Calculated properties

hybrid DFT (HSE06) gives Li on Ti's site in rhombohedral BaTiO3 (space group R3m) (with the pure elements as reservoirs) (remark: a hybrid suits this metal reservoir poorly; not checked against measurements) a formation energy for EF in the middle of the band gap of 6.24 eV, an equilibrium charge state for a mid-gap Fermi level of -3 e and an E_form at the VBM (q = -3) of 12.48 eV.
RPBE ΔSCF on r2SCAN+rVV10 geometries gives a Ti atom (in Cl3Ti; bonded to 3 Cl, and to N and Ti of the surface) of the adsorbed product of the step TiCl4 → TiCl3* + Cl* on bare TiN (100) substrate (coverage 0.86 per nm²) (remark: its lab check passed, but had no case like this; not fully relaxed in its magnetic state; the product may have lower forms; less sure for a transition metal in a compound) a Ti 2p3/2 relative binding energy (substrate line set to zero) of -0.62 eV.
PBEsol on HSE06 geometries gives the Zr–O complex (Zr_Hf–O_i) in monoclinic HfO2 (space group No. 14) (charge -1, spin 1/2, about C1 symmetry, nucleus: Hf with 8 O at 2.05 to 2.32 Å, 2.18 Å from the atom with the most spin) (remark: this charge is never the stable one) an atomic spin population (Voronoi partitioning) of -0.009 electrons.
harmonic transition-state theory on r2SCAN+rVV10//rev-vdW-DF2 gives the reaction Ni(iPr-dad)2* → Ni(CH3CH(CH3)NCHCHNC(CH3)CH3)(iPr-dad)* + H* on Al/Ni-terminated NiAl(110) precovered with 8.5 H per nm² (1.64 nm² cell, iPr-dad: 1,4-diisopropyl-1,4-diazabutadiene) (remark: the same calculation in rev-vdW-DF2 missed its lab check on clean surfaces' barriers; any barrier to entering the layer is left out; may be too fast, as any rise to the separated fragments isn't counted) a log₁₀ of the reaction probability per gas-surface collision at 300 °C, without blocking by the layer of -1.6.
one-shot HSE06 on r2SCAN+rVV10 orbitals and geometries gives a free-standing (101) film of 6 cation layers cut from anatase (I41/amd) TiO2 (2×1 cell, bare, doped with 2 Y for Ti and 1 O vacancy per 39 Å² cell, dopants in the outermost cation layer) (remark: not checked against measurements; the k-mesh can miss a band edge) an ionization energy of the surface near the dopants of 7.12 eV and an ionization energy I of the face farther from the dopants of 8.39 eV.
DFT (r2SCAN) predicts that the F-O pair (F off-centre on a vacant Co site and interstitial O) in Co (space group Fm-3m) (108-site supercell, 3.79 Å apart, sharing 1 host neighbour, F beside 4 Co, O beside 6 Co) has a μ(F) of 0.08 μ_B and a μ(O) of 0.18 μ_B.
HSE06 on r2SCAN geometries predicts that a Zn atom (neighbours O at 1.90, 2.05 and 2.08 Å; H at 1.66 Å; nearest metal Zn at 2.81 Å; 1.66 Å from the defect) at an O vacancy holding one H (charge -1; as H on metal; the missing O was bonded to 1 In, 1 Ga and 1 Zn; nearest metals In at 1.9 Å, Ga at 2.0 Å, Zn at 2.4 Å, In at 2.5 Å and Ga at 3.0 Å) in amorphous In-Ga-Zn oxide (In:Ga:Zn = 3:2:1) (remark: such values missed their lab check; a learned potential made the glass; it may ionize in a larger cell; metals trap two of the electrons, and in HSE06 such forms are almost never as stable as charge +1; includes a lasting rearrangement of the glass) has a ⁶⁷Zn quadrupole coupling C_Q (eQV_zz/h) of 30.1 MHz and an EFG asymmetry parameter η of 0.49.
r2SCAN+rVV10 predicts that GaN(0001) with NH2 on three of every four top Ga atoms and NH3 on the fourth, with adsorbed Si2H6 (coverage 0.95 per nm², intact) (remark: not checked against measurements; the slab has an unscreened polarization field) has an adsorption energy (negative if bound) of -0.33 eV.
DFT (r2SCAN) gives interstitial Br (Br_i) in TaC (space group No. 225) (most stable site, Br takes a site of C and pushes that atom out, Br next to 6 C and 6 Ta, host C displaced off the lattice sites, Br taken from HBr with release of H2) (remark: not checked against measurements; the small cell strains the interstitial, raising its energy) an energy of solution ΔE_sol (ZPE not included) of 10.99 eV and an E_sol (with ZPE) of 11.00 eV.
PW6B95-D3(BJ)//ωB97X-D3(BJ) predicts that the gas-phase oxidative addition Ir(hfac)(CO)2 + Si2H6 -> Ir(SiH3)2(hfac)(CO)2 (hfac = hexafluoroacetylacetonate) (hfac: hexafluoroacetylacetonate) (remark: the same calculation in ωB97M-V missed its lab check on activation energies) has an enthalpy of activation at 298 K (singlet pathway, from separated reactants) of 71.7 kJ mol⁻¹.
DFT (r2SCAN) gives an extra Bi atom in amorphous Zr41Si11N48 (relaxed from the largest voids, mean over sites) (remark: not checked against measurements; a learned potential made the glass) an E_sol (ref. bulk Bi) of 1.53 eV.
DFT-LDA predicts that polar orthorhombic (Pca21) HfO2 with Tm on 6.25% of the cation sites and compensating vacancies on 1.56% of the O sites (stress-free, one quasi-random Hf30Tm2O63 cell) (remark: not checked against measurements) has a direction-averaged optical permittivity of 5.09.